trigonal TmNiI in P-3m1 by r2SCAN+rVV10 (remark: 4f moments left out) -> areal magnetization of an isolated monolayer 1.8 μB per nm²